Calculated properties

Al(CH3)3Cl on Al/Co-terminated CoAl(110) by rev-vdW-DF2 (remark: some starts fell apart, so it may be short-lived) -> shortest bond from adsorbate H to surface Co 1.75 Å, shortest bond from adsorbate Cl to surface Co 2.33 Å, longest Al-C bond length within the adsorbate 2.06 Å, C-H bond length within the adsorbate 1.14 Å, Al-Cl bond length within the adsorbate 2.40 Å
H(ads) on CoSi2(111) (Si termination, CH2CHCH2 precoverage 6.3 nm⁻²), 1.12 nm² surface supercell by rev-vdW-DF2 (remark: the surface itself rearranges; the search may have missed a lower arrangement of the layer) -> shortest bond from adsorbate H to surface Co 1.49 Å
SiMe3(NEt2) adsorbed on bare Co(0001), associative (non-dissociative) adsorption at 0.68 nm⁻² by r²SCAN+rVV10 (remark: at best metastable, as a reacted form is lower in r2SCAN+rVV10) -> shortest bond from adsorbate H to surface Co 2.07 Å, largest change in Si-N bond length on adsorption 0.077 Å, largest change in C-N bond length on adsorption 0.029 Å, largest change in C-H bond length on adsorption 0.016 Å